Simulation summary

rhombohedral perovskite LaAlO3, aluminum-site tungsten / DD-RSH-CAM / distance from the W atom to its nearest neighbour, O (charge +3) 1.89 Å / displacement of the W atom from the lattice site (charge +3) 0.00 Å / distance from the W atom to its nearest neighbour, O (charge +2) 1.88 Å / displacement of the W atom from the lattice site (charge +2) 0.00 Å / distance from the W atom to its nearest neighbour, O (charge +1) 1.97 Å / displacement of the W atom from the lattice site (charge +1) 0.00 Å
an O vacancy near the interface of amorphous Al2O3 on ZnO(11-20), 2.4 Å into the ZnO from interface 2, at a site bonded to 4 Zn / TASK (remark: one site in one model; not converged with the cell's size; the same calculation in HSE06 missed its lab check) / effective correlation energy U (charge +1) -0.49 eV
OsAl (Pm-3m, cubic), free-standing wire, 0.45 nm across and running along [110],, 5 atoms per repeat, as Al3Os2 / RPBE on rescaled r2SCAN geometries (remark: this method missed its lab check on elements' work functions; partly reconstructed from the ideal cut) / work function 4.11 eV
amorphous ternary oxide containing indium and gallium in a mole ratio of 1 to 2, In atom (with a share of the trapped electrons; neighbours O at 2.15, 2.21, 2.28 and 2.63 Å; nearest metal In at 2.77 Å; 3.51 Å from the defect) at interstitial H (charge -1; as a hydroxyl; nearest metals Ga at 2.4 Å, Ga at 2.4 Å, Ga at 2.5 Å, Ga at 2.7 Å and In at 2.9 Å) / HSE06 ΔSCF on r2SCAN geometries (remark: not checked against measurements; a learned potential made the glass; metals trap two of the electrons, and in HSE06 such forms are almost never as stable as charge +1; includes a lasting rearrangement of the glass; without the cell's charged background, about 0.2 eV higher per unit of positive charge) / core-level In 3d binding-energy shift (relative to its element's mean in the defect-free film) -0.39 eV
clean Mo(110) surface, band of the antisymmetric C-H stretch of CH3 bonded to C (4 modes per cell) at the reacting site after the step Ru(dmbd)(CO)3 → Ru(dmbd)(CO)2* + CO* (dmbd = 2,3-dimethylbutadiene), 1.1 nm² cell / PBEsol (remark: the product may have lower forms) / mean length of the stretching bonds 1.104 Å
grain-boundary diffusion of Al along the (10-12)[1-210] symmetric tilt boundary of hcp Ru / RPBE (remark: the same calculation in r2SCAN missed its lab check; may depend on the cell's width) / activation energy in the easiest direction minus the bulk's -1.09 eV / activation energy in the easiest direction minus the bulk's, plus the segregation energy -1.62 eV
amorphous ternary oxide containing indium and gallium in a mole ratio of 2 to 1, O atom (neighbours Ga at 1.80 Å (which has 4 O), In at 2.15 Å (6 O), In at 2.16 Å (6 O); 3.25 Å from the defect) at an O vacancy holding two H (charge 0; as two H on metals; the missing O was bonded to 2 In and 2 Ga; nearest metals Ga at 2.0 Å, Ga at 2.0 Å, In at 2.6 Å, In at 2.6 Å and Ga at 3.5 Å) / r2SCAN (remark: such values missed their lab check; a learned potential made the glass) / quadrupole coupling C_Q of ¹⁷O 5.27 MHz / field-gradient asymmetry η 0.37
the aqueous cleavage of the Si-N bond of Si(NH2)2(OH)-NHSiH3 (a cluster model of silicon nitride) by HF, 2 further explicit waters, etchant at 1 mol/L, associative path / DLPNO-CCSD(T)/CBS//B3LYP-D4 plus ωB97M-V/SMD solvation (remark: this method missed its lab check; the change with temperature is unreliable; probably overstates the barrier, as another protonated group would leave first; a deeper minimum may come first, from which it would be higher; ωB97M-V's Si-N barriers are far below those from measured etch rates) / log10 of the Eyring rate per bond in s⁻¹ (80 °C, 1 mol/L of etchant) 4.8
ZrSiO4 (I41/amd), interstitial Ta, with the pure elements as reservoirs / rev-vdW-DF2 with HSE06 band edges (remark: a lower state may be missing; an unsure finite-size correction; not checked against measurements) / formation energy with Fermi level in mid gap 4.38 eV / most stable charge with Fermi level in mid gap 3 e
initially bare cubic TaN(100), after adsorbing 1.3 H per nm², removal of one surface atom as TaH(g), 0.77 nm² cell / r2SCAN+rVV10 (remark: not checked against measurements; an upper bound; the starting surface has a lower form) / removal energy (at the easiest site found, with any ligands taken from the surface) 8.95 eV
MoOCl3(ads) → MoOCl2(ads) + Cl(ads) on Mo3Si(110) (Si termination, Si precoverage 17.7 nm⁻²), 1.35 nm² cell / rev-vdW-DF2 (remark: this method missed its lab check on clean surfaces' barriers; the surface itself rearranges; an adsorbed state may be short-lived; the layer rearranges into a higher form than its reference, and a lower one may exist; the search may have missed a lower arrangement of the layer; only an estimate, as no saddle converged) / activation barrier from the adsorbed reactant 0.06 eV
the aqueous conversion of [Ru(NO3)2(H2O)4] (octahedral, singlet, ligand bound by 2 O) to [Ru(NO3)2(H2O)3] (octahedral, singlet, ligand bound by 3 O), balanced by liquid water; ligand, in any protonation state: nitrate / PBE0-D3(BJ)/SMD//B3LYP-D4 with no outer waters (remark: not checked against measurements) / standard Gibbs energy change at 25 °C 17.6 kJ/mol
Si(110), with one F on each top Si atom, etch step F2(g) → F (on a further Si) + F (on the site's neighbour Si), with the surface's Si-Si parted (the first reaction of F2 near the Si-Si chain bond of (*Si)(*SiF)2SiF), 1.25 nm² cell / r2SCAN+rVV10 (remark: so low a frequency is only rough) / lower bound on the transition state's imaginary frequency 33 cm-1
reactant-side complex (gas-phase ligand exchange, ZrF4 + SiH(CH3)3 → ZrHF3 + SiF(CH3)3), singlet / ωB97M-V//ωB97X-D3(BJ) (remark: not checked against measurements) / enthalpy at 298 K relative to the separated reactants -29.9 kJ/mol
GaP (F-43m) at a substitutional Sn doping level of 7.7×10²⁰ cm⁻³ (Ga-site dopant fraction x = 3.12%), periodic array of neutral dopants, at the undoped r2SCAN lattice, no spin-orbit coupling / LAK on r2SCAN geometries (remark: the same calculation in HSE06 missed its lab check) / calculated change in the band gap on doping (between the host-like band edges) -0.037 eV
O vacancy near the interface of HfO2 on SiO2 on Si(001), 0.4 Å into the amorphous SiO2 from interface 3, the second interface of SiO2 with HfO2, at a site bonded to 2 Hf + 1 Si / r2SCAN (remark: one site in one model; one charge is only metastable; not converged with the cell's size; the same calculation in HSE06 missed its lab check) / transition level above valence band of Si (+2/0) -0.48 eV